Computed values

marcasite-type FeSe2 in Pnnm was studied in PBE0, where its calculated band gap equals 2.65 eV. Experimentally, FeSe2 (Pnnm) has a band gap of 0.9 eV.
corundum-type Nb2Mg4O9 was studied in HSEsol, where its lattice constant a equals 5.121 Å and its lattice constant c equals 13.884 Å. In the lab, it shows a = 5.171 Å (Nb2Mn4O9 type).